First-principles data

| compound | symmetry | system | functional | remark | result | expt. |
|---|---|---|---|---|---|---|
| AlC₂W | P3m1 | - | rMS-RPBEl | - | D(E) averaged from about 0.4 eV below to about 0.4 eV above E_F 0.367 states/eV per atom | - |
| zirconium trisulfide | P2₁/m | free-standing 2D crystal, 1-layer slab | r²SCAN+D3(BJ) | - | computed band gap 1.50 eV | bulk ZrS3 (monoclinic, P21/m): optical gap = 2.17 eV (single crystal, optical transmission) |
| CaScCuSe3 | Cmcm | Pb substituting for Cu, 1 in 6 | r²SCAN+rVV10 | doubtful | substitutional energy 3.42 eV | - |
| Cd₈S₄SeTe₃ | Pm | - | r²SCAN | - | cell length a 10.38 Å; lattice constant b 4.360 Å; c 10.38 Å | - |
| Co₃Zn | R3̄m | (101̄0) slab, thickness t = 6.5 Å | GGA-PBEsol | - | magnetic moment 1.19 Bohr magnetons per atom | - |
| NbS₄Se₂Sn₂ | C2/m | free-standing 2D crystal, 3-layer slab | r²SCAN | - | D(E) averaged from about 0.2 eV below to about 0.2 eV above E_F 0.219 states/eV per atom | - |
| Hf₂S₇Se₃Zr₃ | Cm | free-standing 2D crystal, 1-layer slab | GW (G0W0@r²SCAN) | - | computed band gap 2.26 eV | - |
| CoFe₁₃Ir₂ | P4/mmm | - | HSE06 | - | magnetic moment 2.59 Bohr magnetons per atom | - |
| Al₄Cl₄SSe₃ | P3m1 | - | PET-MAD-S 1.6+D3(BJ) (machine-learned potential) | - | ΔE_f -1.42 eV/atom | - |
| Ag2Al | P2/m | - | GGA-PBEsol | - | D(E) averaged from about 0.4 eV below to about 0.4 eV above E_F 0.238 states/eV per atom | - |
| CaY2SnN | P4/mmm | - | TM | - | D(E) averaged from about 0.4 eV below to about 0.4 eV above E_F 0.415 states/eV per atom | - |
| Ta2TiSi3C6 | P3m1 | neutral Si-on-Ta antisite (site 2 of 2), 36-atom cell | AM05 | - | D(E) averaged from about 0.4 eV below to about 0.4 eV above E_F 0.250 states/eV per atom | - |
| L10 CoNi | P4/mmm | (110) slab, thickness t = 3.4 Å | GGA-PBEsol | - | workfunction 4.91 eV | - |
| La₂PdSi₃ | Fmmm | Y_La center (next to 4 Pd and 8 Si), 1 out of 8 | HSE06 | - | D(E) averaged from about 0.4 eV below to about 0.4 eV above E_F 0.370 states/eV per atom | - |
| D019 Fe3Ga | P63/mmc | Na substituting for Ga, 1 in 6 | PBEsol+DMFT | - | max. long-lived d moment (PM state) 1.884 μ_B; largest equal-time local magnetic moment of any d shell 2.389 μ_B | - |
| MoW | Cmme | (010) slab, thickness t = 8.9 Å | GGA-PBEsol | - | workfunction 4.80 eV | - |
| Ag₃Cu | P6̄m2 | (112̄0) slab, thickness t = 8.4 Å | r²SCAN | - | γ_surf 1.04 J/m² | - |
| BaO₆PdSb | P312 | (112̄0) slab, thickness t = 5.3 Å | r²SCAN | - | D(E) averaged from about 0.2 eV below to about 0.2 eV above E_F 0.573 states/eV per atom | - |
| Ag₂AsS₃ | Cm | Cl_S center (next to 2 Ag and 2 As), 1 out of 15 | mBEEF | doubtful: it includes the strain energy of another functional's geometry | substitutional energy -1.68 eV | - |
| Au₆In₃Sb₂ | P2₁/c | - | PET-OMat-S (machine-learned potential) | - | ΔE_f -0.10 eV/atom | - |
| ScMnSi | P4/nmm | (001) surface, 13.3 Å film | HSE06 | - | computed band gap 0.00 eV | - |
| CoGe₂NiZr₂ | P4̄m2 | - | BLYP | - | magnetic moment 0.09 Bohr magnetons per atom | - |
| CoIr₁₀Ni | Cm | - | PBEsol+DMFT | - | computed band gap 0.00 eV | - |
| Al₅Ga₂InP₈ | Pm | V_P[0] center (site 6 of 8), 32-atom supercell | r²SCAN | - | average displacement of first-nearest-neighbor atoms away from the defect site -0.137 Å; maximum host-atom displacement 0.309 Å | - |